Simulation summary

compound; space group; case; method; remark; result
reconstructed clean monoclinic HfO2(001) in which each replaced O then gave way to 2 Cl, at 0.9 per nm²; -; recoil ejection of Cl from the surface, outward normal impulse on an outermost chlorine atom bound to 1 surface hafnium atom, 1.06 nm² simulation cell at 0 K; r²SCAN; on a coarse k-mesh that may miss the band edges; computed band gap E_g of the slab prior to recoil 4.29 eV
rearranged form of amorphous Al2O3 with F, then modified (O replaced by 2 F: 0.9 per nm²); -; recoil ejection of AlF2 from the surface, AlF2 with 2 Al-O bonds to the surface given a translational kick straight out along the normal, its Al starting 1.32 Å under the highest atom, in a 1.11 nm² cell at 0 K; r²SCAN; "a learned potential made the glass; on a coarse k-mesh that may miss the band edges"; computed band gap E_g of the slab prior to recoil 4.77 eV
initially bare Ge(100), with buckled dimers (p(2×2)), then modified (added HCl: 3.1 per nm²); -; recoil ejection of H from the surface, kick along the outward normal to the H atom, which has 1 H-Ge bond to the surface and lies 0.52 Å below the highest atom, 1.28 nm² cell at 0 K; r²SCAN; on a coarse k-mesh that may miss the band edges; computed band gap E_g of the slab prior to recoil 1.42 eV
BaZrO3; Pm-3m; (100) surface, cubic perovskite structure, 16.8 Å slab, relaxed in the 1×1 cell, cut between atomic planes 2.10 Å apart, with Zr and O outermost on one side and Ba and O on the other; r²SCAN; "may depend on the slab's thickness; on a k-mesh that may miss the band edges"; computed slab E_g (incl. surface states) 2.84 eV